First-principles data

Crystal  Space group  System  Theory  Remark  Specific surface energy [J/m²]
BaCa  P4/nmm  (110) surface, 9.9 Å film  LDA  doubtful: it includes the strain energy of another functional's geometry  0.55